Computed values

[r2SCAN ΔSCF on r2SCAN+rVV10 geometries] am-Al2O3 with a surface OH concentration of 7.2 per nm², surface Al atom (bonded to 5 O, and to O of the adsorbate; 1.9 Å below the adsorbate-free surface's top heavy atom) beside intact adsorbed SiPh(OMe)3, adsorbed at a surface density of 0.45 × 10¹⁴ per cm² (remark: its lab check passed, but had no case like this; one small patch, and a learned potential made the glass; the surface is metastable, as it has a lower form): Al 2p3/2 chemical shift referenced to the substrate's own Al 2p3/2 line = 0.78 eV, initial-state contribution to the Al 2p3/2 core-level shift relative to the substrate peak = 0.67 eV, final-state contribution to the Al 2p3/2 core-level shift relative to the substrate peak = 0.11 eV
[PBEsol ΔSCF on r2SCAN+rVV10 geometries] AlN(0001) surface with three F atoms per four surface Al atoms, surface Al atom (bonded to F and 3 N; 1.7 Å below the adsorbate-free surface's top heavy atom) beside intact adsorbed BCl3, adsorbed at a surface density of 1.00 × 10¹⁴ per cm² (remark: its lab check passed, but had no case like this; the slab has an unscreened polarization field; the slab's own field lowers the top's lines by roughly 0.55 eV against the substrate's; a bond of the surface opens): Al 2p3/2 chemical shift referenced to the substrate's own Al 2p3/2 line = -0.34 eV
[r2SCAN ΔSCF on r2SCAN+rVV10 geometries] hydroxylated hexagonal La2O3(0001) surface at a coverage of 10.0 OH nm⁻², Al atom (in AlClHO; bonded to O and Cl, and to 2 O of the surface) of the adsorbed product of the step O-AlCl2* + H2O → O-AlCl(OH)* + HCl (earlier: AlCl3 monomer binds at O-H and loses Cl as HCl), adsorbed at a surface density of 0.83 × 10¹⁴ per cm² (remark: not checked against measurements; one of several forms of this termination; the surface is metastable, as it has a lower form; the product may have lower forms; a little less sure, as it converged slowly): Al 2p3/2 core-level shift with respect to Al bound to 3 Cl atoms in gaseous AlCl3 = -5.16 eV, final-state relaxation contribution to the Al 2p3/2 chemical shift from aluminum bonded to 3 chlorine atoms in the free AlCl3 molecule = -0.96 eV
[RPBE ΔSCF on r2SCAN+rVV10 geometries] bare Mo(110), Al atom (bonded to 3 H and N, and to 3 Mo of the surface) of intact adsorbed AlH3(NMe3), coverage 0.89 per nm² (remark: not checked against measurements; at best metastable, as a reacted form is lower): core-level Al 2p3/2 binding-energy shift (relative to Al bonded to 3 H and N in gaseous AlH3(NMe3), after adding the adsorbate-free surface's work function) = -0.76 eV
[r2SCAN ΔSCF on r2SCAN+rVV10 geometries] clean (111) surface of copper, Al atom (bonded to 3 H and N, and to 3 Cu of the surface) of intact adsorbed AlH3(NEtMe2), adsorbed at a surface density of 1.14 × 10¹⁴ per cm² (remark: not checked against measurements; at best metastable, as a reacted form is lower): core-level Al 2p3/2 binding-energy shift (relative to Al bonded to 3 H and N in gaseous AlH3(NEtMe2), after adding the adsorbate-free surface's work function) = -0.25 eV, initial-state part of the Al 2p3/2 shift (relative to Al bonded to 3 H and N in gaseous AlH3(NEtMe2), after adding the adsorbate-free surface's work function) = 2.56 eV, final-state (screening) part of the Al 2p3/2 shift (relative to Al bonded to 3 H and N in gaseous AlH3(NEtMe2), after adding the adsorbate-free surface's work function) = -2.81 eV
[r2SCAN ΔSCF on r2SCAN+rVV10 geometries] Ru(0001) fully covered with fcc-site H, Al atom (in a molecule with no bond to the surface; bonded to 3 C) of intact adsorbed AlEt3, adsorbed at a surface density of 0.99 × 10¹⁴ per cm² (remark: not checked against measurements; a charge-transfer final state, so the main line may lie higher): core-level Al 2p3/2 binding-energy shift (relative to Al bonded to 3 C in gaseous AlEt3, after adding the adsorbate-free surface's work function) = -1.73 eV, final-state (screening) part of the Al 2p3/2 shift (relative to Al bonded to 3 C in gaseous AlEt3, after adding the adsorbate-free surface's work function) = -1.75 eV
[r2SCAN ΔSCF on r2SCAN+rVV10 geometries] clean (111) surface of iridium, Al atom (in C2H6Al; bonded to 2 C, and to 3 Ir of the surface) of the adsorbed product of the step AlHMe2 → AlMe2* + H*, adsorbed at a surface density of 0.98 × 10¹⁴ per cm² (remark: not checked against measurements; the product may have lower forms): core-level Al 2p3/2 binding-energy shift (relative to Al bonded to H and 2 C in gaseous AlHMe2, after adding the adsorbate-free surface's work function) = -1.67 eV, initial-state part of the Al 2p3/2 shift (relative to Al bonded to H and 2 C in gaseous AlHMe2, after adding the adsorbate-free surface's work function) = 1.61 eV, final-state (screening) part of the Al 2p3/2 shift (relative to Al bonded to H and 2 C in gaseous AlHMe2, after adding the adsorbate-free surface's work function) = -3.28 eV
[HSE06 ΔSCF on r2SCAN+rVV10 geometries] Br-terminated Si(100)-(2×1) (one Br per dimer atom), Al atom (in CH3AlCl; bonded to C and Cl, and to Br of the surface) of reacted AlMe2Cl (split into CH3AlBrCl (with Br from the slab, with no bond to the surface) and CH3 (on Si)), adsorbed at a surface density of 0.85 × 10¹⁴ per cm² (remark: not checked against measurements; other products may be lower): Al 2p3/2 BE shift from the vapor-phase Me2AlCl value for Al with bonds to 2 C and Cl = -0.86 eV
[r2SCAN ΔSCF on r2SCAN+rVV10 geometries] (0001) face of beta-Si3N4 with surface densities of 6.0 nm⁻² F and 6.0 nm⁻² NH, Al atom (in C4H10Al; bonded to 2 C, and to 2 F of the surface) of reacted AlEt3 (split into C4H10AlF (with F from the slab, on F) and C2H5 (on Si)), adsorbed at a surface density of 0.67 × 10¹⁴ per cm² (remark: not checked against measurements; other products may be lower): ΔBE(Al 2p3/2) relative to Al bound to 3 C in TEAl vapor = -0.02 eV, initial-state part of the Al 2p3/2 shift (relative to Al bonded to 3 C in gaseous AlEt3) = 0.52 eV, final-state (screening) part of the Al 2p3/2 shift (relative to Al bonded to 3 C in gaseous AlEt3) = -0.54 eV